Crystal & Symmetry & Case & Functional & Remark & Result \\
\hline
Si & No. 227 & interstitial Fe at the perfect 60° dislocation, Burgers vector 1/2⟨110⟩, line along ⟨110⟩, glide plane (111), core structure: glide set, with a 5/7 ring and its core atoms paired along the line, one defect per 15.4 Å of line & DFT (r2SCAN) & an electronic state is unsure & d$_{min}$(Fe–X) in bulk, X = any neighboring atom, charge state +1 2.41 Å; Löwdin charge of Fe in the bulk, charge state +1 0.77 e; Hirshfeld magnetic moment of Fe in the bulk in charge state +1 2.46 μ_B \\
Al & No. 225 & iron on an aluminum site at a coherent twin boundary (CTB) on (111) & DFT (r2SCAN) & - & distance between iron and its closest atom, for Fe on the site nearest the fault plane 2.752 Å; d$_{NN}$(Fe) far from the fault 2.747 Å; V$_{rel}$ (far from the fault) -7.3 Å^3 \\
AlN & P63mc & Fe on Al's site at the threading screw (c-type) dislocation, Burgers vector [0001], line along [0001], lowest core structure found, one defect per 10.0 Å of line & DFT (r2SCAN) & - & d$_{min}$(Fe–X) in bulk, X = any neighboring atom, charge state 0 1.96 Å; Löwdin charge of Fe in the bulk, charge state 0 1.58 e; Hirshfeld magnetic moment of Fe in the bulk in charge state 0 3.89 μ_B; defect-induced volume change upon relaxation in the bulk, charge 0 2.6 Å^3 \\
Cu & No. 225 & substitutional Fe on the Cu site at the 1/2⟨110⟩ edge dislocation, slip vector 1/2⟨110⟩ on (111), line sense along ⟨112⟩, one defect per 8.7 Å of dislocation length & DFT-PBEsol & - & d$_{NN}$(Fe) in the bulk 2.52 Å; net charge on the iron atom from Löwdin population analysis, in the bulk 0.14 e; Hirshfeld magnetic moment of Fe in the bulk 2.57 μ_B \\
Ir & No. 225 & substitutional Fe on the Ir site at the 1/2⟨110⟩ edge dislocation, slip vector 1/2⟨110⟩ on (111), line sense along ⟨112⟩, one defect per 9.4 Å of dislocation length & DFT-PBEsol & - & d$_{NN}$(Fe) in the bulk 2.68 Å; net charge on the iron atom from Löwdin population analysis, in the bulk 0.45 e; Hirshfeld magnetic moment of Fe in the bulk 2.30 μ_B \\